Calculated properties

compound, space group, functional, bulk modulus [GPa]
Ag4 Bi1 In2 Sb1, Amm2, PET-OMAD-S (machine-learned potential), 67
SnSi7C8, Fmm2, PET-OMat-S (machine-learned potential), 192
Y6CuSe3S2, C2/m, PET-OMat-S (machine-learned potential), 71
Pt3AgCu8, C2/m, PBEsol, 192
Bi1 La1 Sb1 Y1, R3m, SevenNet-l3i5 (machine-learned potential), 52
CoMgIn3, Pm-3m, r2SCAN, 58
As1 Co1 Sc2, Amm2, SevenNet-0 (machine-learned potential), 109
Ca2Sc2Sb2P, I4/mmm, MACE-MPA-0 (machine-learned potential), 52